Within PBEsol, the (1 0 0) surface plane of orthorhombic Ba4AsBr5 in Immm (film 9.7 angstroms in thickness) is found to have a surface formation energy of 0.41 J m⁻².
Within vdW-DF3-opt1, the (100) surface of YTaGe in P4/nmm (6.0 Å film) (remark: doubtful: it includes the strain energy of another functional's geometry) is found to have a surface formation energy of 2.05 J m⁻².
Within PET-OMAD-S (machine-learned potential), the (10$\bar{1}$0) face of hexagonal CsMgI$_3$ (cesium magnesium triiodide) in P6$_3$/mmc (14.1 Å film) is found to have a surface formation energy of 0.05 J m⁻².
Within PBEsol, the trigonal Pb$_2$SnSTe$_2$(11$\bar{2}$0) surface in P$\bar{3}$m1 (4.4 Å film) is found to have a surface formation energy of 0.25 J m⁻².
Within PET-OMAD-S (machine-learned potential), the rhombohedral MgYPd$_4$Sn$_2$(11$\bar{2}$0) surface in R$\bar{3}$m (9.2 Å film) is found to have a surface formation energy of 0.97 J m⁻².
Within PBEsol, the monoclinic Ti$_3$GaAl$_2$(100) surface in C2/m (16.9 Å film) is found to have a surface formation energy of 2.27 J m⁻².
Within SevenNet-l3i5 (machine-learned potential), the (001) surface of Fe2Co3Ni4 in C2/m (10.5 Å film) is found to have a surface formation energy of 2.29 J m⁻².
Within EAM (force field), the tetragonal Co$_2$PdNi$_2$(110) surface in I4/mmm (5.4 Å film) is found to have a surface formation energy of 1.83 J m⁻².
Within LDA, the tetragonal Ba$_3$Mg$_2$(101) surface in P4/mmm (12.6 Å film) (remark: doubtful: it includes the strain energy of another functional's geometry) is found to have a surface formation energy of 0.73 J m⁻².
the tetragonal Mg$_3$La$_4$Y(110) surface in P4/mmm (5.4 Å film) was studied in PBEsol, where its surface formation energy equals 0.85 J m⁻².
Within r²SCAN, the trigonal Mg$_2$Ag$_3$In(10$\bar{1}$0) surface in P$\bar{3}$m1 (4.1 Å film) is found to have a surface formation energy of 0.95 J m⁻².
The (11-20) surface of CoCu in R-3m (5.0 Å film) was studied in r²SCAN, where its surface formation energy equals 2.20 J m⁻².
the tetragonal Pt$_2$Ni(001) surface in I4$_1$/amd (5.7 Å film) was studied in r2SCAN+rVV10, where its surface formation energy equals 2.76 J m⁻².
Within optPBE-vdW, the rhombohedral Ti$_4$TaRu$_3$Cu$_2$(11$\bar{2}$0) surface in R3m (8.7 Å film) (remark: doubtful: it includes the strain energy of another functional's geometry) is found to have a surface formation energy of 2.06 J m⁻².
the tetragonal Li$_6$S$_2$Se(101) surface in I4/mmm (7.9 Å film) was studied in PET-OMat-S (machine-learned potential), where its surface formation energy equals 0.42 J m⁻².
The (101) surface of RaAgPoF in P4/nmm (8.4 Å film) was studied in PBEsol, where its surface formation energy equals 0.41 J m⁻².
Within MACE-MPA-0 (machine-learned potential), the (010) surface of Zr2VCN2 in Imm2 (4.5 Å film) is found to have a surface formation energy of 1.60 J m⁻².
the orthorhombic ordered Rb$_{0.5}$Li$_{0.5}$Cl(100) surface in Cmcm (8.2 Å film) was studied in PET-OMat-S+D3(BJ) (machine-learned potential), where its surface formation energy equals 0.31 J m⁻².
the tetragonal PdFeOTe(101) surface in P4/nmm (10.5 Å film) was studied in BEEF-vdW (remark: doubtful: it includes the strain energy of another functional's geometry), where its surface formation energy equals 0.58 J m⁻².
the hexagonal Ba$_4$Rh$_2$AuZn(11$\bar{2}$0) surface in P$\bar{6}$m2 (11.3 Å film) was studied in PBEsol, where its surface formation energy equals 0.57 J m⁻².
the cubic MgRuNiGa(110) surface in F$\bar{4}$3m (4.2 Å film) was studied in PBEsol, where its surface formation energy equals 1.54 J m⁻².
Within MACE-MPA-0 (machine-learned potential), the hexagonal ZrFeSb(11$\bar{2}$0) surface in P6$_3$mc (8.6 Å film) is found to have a surface formation energy of 1.33 J m⁻².
The (010) surface of Ga6P5Sb in Cm (11.7 Å film) was studied in r2SCAN+rVV10, where its surface formation energy equals 1.08 J m⁻².
Within SG4, the (001) surface of CaMgS2 in Cmcm (16.4 Å film) is found to have a surface formation energy of 0.33 J m⁻².